Computed values

compound, theory, remark, electronic dielectric constant, ε(0)
glassy zinc gallium oxide (Zn₀.₆₄Ga₀.₃₆O₁.₁₈), r²SCAN+rVV10, a learned potential made the glass, 3.92, 13.5